We ran r2SCAN on an O vacancy holding one H in amorphous In-Zn oxide (In:Zn = 1:2) (charge +1, with H bonded to Zn at 1.68 Å, In at 1.87 Å, Zn at 1.97 Å, and 2.46 Å from the nearest O) (remark: a learned potential made the glass; this method's wavenumbers just missed their lab check) and found that its frequency of the highest harmonic H mode is 1567 1/cm and its net Bader charge of H is -0.43 e.
When V_O containing one H in amorphous In_2Ga_1Zn_3O_x (total charge -1, r(H–Zn)₁ = 1.61 Å, r(H–Zn)₂ = 1.80 Å, r(H···O) = 2.65 Å to the nearest O) is calculated with r2SCAN (remark: a learned potential made the glass; this method's wavenumbers just missed their lab check), the frequency of the highest harmonic H mode is 1567 1/cm and the net Bader charge of H is -0.42 e.
We ran r2SCAN on an O vacancy holding one H in amorphous In-Zn oxide (In:Zn = 1:1) (charge +1, with H bonded to Zn at 1.63 Å, Zn at 1.76 Å, and 2.66 Å from the nearest O) (remark: a learned potential made the glass; this method's wavenumbers just missed their lab check) and found that its frequency of the highest harmonic H mode is 1630 1/cm and its net Bader charge of H is -0.44 e.
When V_O containing one H in amorphous In_1Ga_1Zn_2O_x (total charge -1, r(H–Zn)₁ = 1.60 Å, r(H–Zn)₂ = 1.75 Å, r(H···O) = 2.58 Å to the nearest O) is calculated with r2SCAN (remark: a learned potential made the glass; this method's wavenumbers just missed their lab check), the frequency of the highest harmonic H mode is 1720 1/cm and the net Bader charge of H is -0.46 e.
We ran r2SCAN on a single H atom trapped in an O vacancy in low-density amorphous InGaZnO₄ (5.24 g cm⁻³) (charge state +1, H bonded to Ga (1.60 Å) and Zn (1.90 Å), closest O 2.56 Å away from H) (remark: a learned potential made the glass; this method's wavenumbers just missed their lab check) and found that its frequency of the highest harmonic H mode is 1745 1/cm and its net Bader charge of H is -0.44 e.
We ran r2SCAN on interstitial H in amorphous In-Ga-Zn oxide (In:Ga:Zn = 1:2:1) (charge -1, with H bonded to In at 1.70 Å, and 2.17 Å from the nearest O) (remark: a learned potential made the glass; this method's wavenumbers just missed their lab check) and found that its frequency of the highest harmonic H mode is 1872 1/cm and its net Bader charge of H is -0.31 e.
We ran r2SCAN on V_O containing one H in amorphous In_1Ga_1Zn_4O_x (q = +1, d(H–Zn) = 1.69, 1.81, 1.84 Å, shortest d(H–O) = 2.67 Å) (remark: a learned potential made the glass; this method's wavenumbers just missed their lab check) and found that its frequency of the highest harmonic H mode is 1376 1/cm and its net Bader charge of H is -0.46 e.
When interstitial H in amorphous In-Ga-Zn oxide (In:Ga:Zn = 3:1:1) (charge -1, with H bonded to Zn at 1.63 Å, In at 2.26 Å, and 2.58 Å from the nearest O) is calculated with r2SCAN (remark: a learned potential made the glass; this method's wavenumbers just missed their lab check), the frequency of the highest harmonic H mode is 1505 1/cm and the net Bader charge of H is -0.47 e.
We ran r2SCAN on interstitial H in a non-crystalline In-Ga-Zn mixed oxide (In:Ga:Zn = 5:1:3 by moles of metal) (charge state -1, H bonded to In (1.78 Å) and Zn (1.86 Å), closest O 2.48 Å away from H) (remark: a learned potential made the glass; this method's wavenumbers just missed their lab check) and found that its frequency of the highest harmonic H mode is 1600 1/cm and its net Bader charge of H is -0.39 e.
We ran r2SCAN on one H trapped in an O vacancy in amorphous Ga₂O₃ (total charge -1, r(H–Ga)₁ = 1.59 Å, r(H–Ga)₂ = 1.93 Å, r(H···O) = 2.26 Å to the nearest O) (remark: a learned potential made the glass; this method's wavenumbers just missed their lab check) and found that its frequency of the highest harmonic H mode is 1817 1/cm and its net Bader charge of H is -0.47 e.
We ran r2SCAN on H interstitial in an amorphous Ga-Zn mixed oxide (Ga:Zn = 1:2 by moles of metal) (q = -1, d(H–Zn) = 1.75, 1.79, 1.90 Å, shortest d(H–O) = 2.54 Å) (remark: a learned potential made the glass; this method's wavenumbers just missed their lab check) and found that its frequency of the highest harmonic H mode is 1286 1/cm and its net Bader charge of H is -0.47 e.
When an H-occupied O vacancy in amorphous In-Ga oxide with In:Ga = 2:1 (total charge -1, r(H–In)₁ = 1.86 Å, r(H–In)₂ = 2.11 Å, r(H···O) = 2.47 Å to the nearest O) is calculated with r2SCAN (remark: a learned potential made the glass; this method's wavenumbers just missed their lab check), the frequency of the highest harmonic H mode is 1347 1/cm and the net Bader charge of H is -0.48 e.
We ran r2SCAN on V_O containing one H in amorphous In_3Sn_1Zn_2O_x (total charge -1, r(H–In)₁ = 1.95 Å, r(H–In)₂ = 1.99 Å, r(H···O) = 2.65 Å to the nearest O) (remark: a learned potential made the glass; this method's wavenumbers just missed their lab check) and found that its frequency of the highest harmonic H mode is 1262 1/cm and its net Bader charge of H is -0.50 e.
We ran r2SCAN on interstitial H in amorphous In-Ga-Zn oxide (In:Ga:Zn = 3:2:1) (charge -1, with H bonded to Ga at 1.81 Å, In at 1.95 Å, and 2.40 Å from the nearest O) (remark: a learned potential made the glass; this method's wavenumbers just missed their lab check) and found that its frequency of the highest harmonic H mode is 1457 1/cm and its net Bader charge of H is -0.51 e.
We ran r2SCAN on V_O containing one H in amorphous In_2Ga_1Zn_1O_x (charge state +1, H bonded to In (1.92 Å) and Zn (1.92 Å), closest O 2.45 Å away from H) (remark: a learned potential made the glass; this method's wavenumbers just missed their lab check) and found that its frequency of the highest harmonic H mode is 1333 1/cm and its net Bader charge of H is -0.50 e.
We ran r2SCAN on H interstitial in an amorphous Ga-Zn mixed oxide (Ga:Zn = 1:5 by moles of metal) (total charge -1, r(H–Zn)₁ = 1.77 Å, r(H–Zn)₂ = 1.78 Å, r(H···O) = 2.58 Å to the nearest O) (remark: a learned potential made the glass; this method's wavenumbers just missed their lab check) and found that its frequency of the highest harmonic H mode is 1370 1/cm and its net Bader charge of H is -0.47 e.
We ran r2SCAN on H interstitial in an amorphous Ga-Zn mixed oxide (Ga:Zn = 2:1 by moles of metal) (total charge -1, r(H–Zn)₁ = 1.58 Å, r(H–Zn)₂ = 1.69 Å, r(H···O) = 2.47 Å to the nearest O) (remark: a learned potential made the glass; this method's wavenumbers just missed their lab check) and found that its frequency of the highest harmonic H mode is 1766 1/cm and its net Bader charge of H is -0.41 e.
We ran r2SCAN on interstitial H in a non-crystalline In-Ga-Zn mixed oxide (In:Ga:Zn = 1:3:2 by moles of metal) (charge -1, with H bonded to Ga at 1.88 Å, In at 1.89 Å, Zn at 1.96 Å, and 2.33 Å from the nearest O) (remark: a learned potential made the glass; this method's wavenumbers just missed their lab check) and found that its frequency of the highest harmonic H mode is 1430 1/cm and its net Bader charge of H is -0.48 e.
We ran r2SCAN on interstitial H in a non-crystalline In-Ga-Zn mixed oxide (In:Ga:Zn = 2:2:1 by moles of metal) (charge: -1, H–Ga bond: 1.54 Å, nearest O to H: 2.35 Å) (remark: a learned potential made the glass; this method's wavenumbers just missed their lab check) and found that its frequency of the highest harmonic H mode is 2042 1/cm and its net Bader charge of H is -0.40 e.
We ran r2SCAN on H interstitial in an amorphous Ga-Zn mixed oxide (Ga:Zn = 5:1 by moles of metal) (charge: -1, H–Ga bond: 1.53 Å, nearest O to H: 2.41 Å) (remark: a learned potential made the glass; this method's wavenumbers just missed their lab check) and found that its frequency of the highest harmonic H mode is 2059 1/cm and its net Bader charge of H is -0.36 e.
We ran r2SCAN on interstitial H in amorphous In-Zn oxide (In:Zn = 1:5) (charge -1, with H bonded to Zn at 1.58 Å, Zn at 1.90 Å, and 2.49 Å from the nearest O) (remark: a learned potential made the glass; this method's wavenumbers just missed their lab check) and found that its frequency of the highest harmonic H mode is 1729 1/cm and its net Bader charge of H is -0.44 e.
When an H-occupied O vacancy in amorphous In-Ga oxide with In:Ga = 1:5 (charge state -1, H bonded to Ga (1.72 Å) and In (1.96 Å), closest O 2.59 Å away from H) is calculated with r2SCAN (remark: a learned potential made the glass; this method's wavenumbers just missed their lab check), the frequency of the highest harmonic H mode is 1446 1/cm and the net Bader charge of H is -0.46 e.
When an H-occupied O vacancy in amorphous In-Zn oxide with In:Zn = 1:3 (q = -1, d(H–Zn) = 1.64, 1.68, 2.14 Å, shortest d(H–O) = 2.50 Å) is calculated with r2SCAN (remark: a learned potential made the glass; this method's wavenumbers just missed their lab check), the frequency of the highest harmonic H mode is 1627 1/cm and the net Bader charge of H is -0.45 e.
When an O vacancy holding one H in amorphous In-Ga-Zn oxide (In:Ga:Zn = 1:3:6) (charge +1, with H bonded to Zn at 1.79 Å, In at 1.92 Å, and 2.84 Å from the nearest O) is calculated with r2SCAN (remark: a learned potential made the glass; this method's wavenumbers just missed their lab check), the frequency of the highest harmonic H mode is 1172 1/cm and the net Bader charge of H is -0.46 e.